Calculated properties

CsHS2O7 (P-1) by HSE06 hybrid DFT -> calculated least direct gap 7.50 eV, calculated band gap with spin-orbit coupling 7.50 eV